formula  case  functional  remark  result
Zn vacancy with added H near the interface of amorphous Al2O3 on ZnO(11-20)  at a depth of 2.3 Å in the ZnO from interface 1  HSE06  one site in one model; not checked against measurements  passivation energy ΔE$_{pass}$ w.r.t. molecular H$_2$ at E$_F$ − E$_{VBM}$ = E$_g$/2 in ZnO (< 0 if exothermic) -2.92 eV
Zn on Ga's site with added H near the interface of Si3N4 on the polar faces of GaN  interface 1 (Si$_3$N$_4$ on Ga-polar GaN(0001)), 3.5 Å into the GaN  HISS  one site in one model; its depth differs with its charge; not checked against measurements  passivation energy ΔE$_{pass}$ w.r.t. molecular H$_2$ at E$_F$ − E$_{VBM}$ = E$_g$/2 in GaN (< 0 if exothermic) -1.50 eV
Si dangling bond (backed by two Si and one Ge) with added H near the interface of nitrided SiO2 on Si0.75Ge0.25(110) strained to Si  at a depth of 1.0 Å in the Si$_{0.75}$Ge$_{0.25}$ from interface 2  r²SCAN  one site in one model; a lower structure may be missing; the same calculation in HSE06 missed its lab check  passivation energy ΔE$_{pass}$ w.r.t. molecular H$_2$ at E$_F$ − E$_{VBM}$ = E$_g$/2 in Si$_{0.75}$Ge$_{0.25}$ (< 0 if exothermic) -1.10 eV
N dangling bond plus added H (two Si back-bonds) near the Si$_3$N$_4$/Al$_{0.25}$Ga$_{0.75}$N polar-face interfaces  interface 2, Al$_{0.25}$Ga$_{0.75}$N (000$\bar{1}$) (N face)/amorphous Si$_3$N$_4$, d = 2.6 Å into the Si$_3$N$_4$  HISS  one site in one model; a lower structure may be missing; not checked against measurements  passivation energy ΔE$_{pass}$ w.r.t. molecular H$_2$ at E$_F$ − E$_{VBM}$ = E$_g$/2 in Al$_{0.25}$Ga$_{0.75}$N (< 0 if exothermic) -1.84 eV
O vacancy with 2 added H atoms near the amorphous HfO$_2$/amorphous SiO$_2$ interface  depth in a-HfO$_2$ = 2.0 Å, relative to interface 1  HISS  one site in one model; the defect moves or rebonds away from this site; a lower structure may be missing; not checked against measurements  ΔE$_{pass}$ relative to H$_2$ molecules, E$_F$ at mid-gap of a-HfO$_2$ (negative = exothermic) -0.17 eV
nitrogen-vacancy–hydrogen complex near the interface of Al$_2$O$_3$-capped GaN(0001)  interface 2 (Al$_2$O$_3$ on N-polar GaN(000$\bar{1}$)), 0.9 Å into the GaN  HISS  one site in one model; includes a wider rearrangement of the stack; the passivant doesn't stay bonded at the defect; an unsure charge correction; not checked against measurements  passivation energy ΔE$_{pass}$ w.r.t. molecular H$_2$ at E$_F$ − E$_{VBM}$ = E$_g$/2 in GaN (< 0 if exothermic) 0.11 eV